Within DD-PBE0, diffusion of the interstitial H along the Σ5 (310)[001] symmetric tilt grain boundary in diamond-cubic Si (charge 0) (remark: not checked against measurements; its electronic state is unsure) is found to have a ΔE_seg (reference: same defect in bulk Si, < 0 favors segregation) of -0.47 eV.